Calculated properties

PET-OMAD-S (machine-learned potential) run on rhombohedral Ba₂RhPd intermetallic in R3m, +2.25% axial strain along [1-100] at fixed cross-section (remark: without LO-TO splitting) finished: highest zone-center phonon = 172 cm⁻¹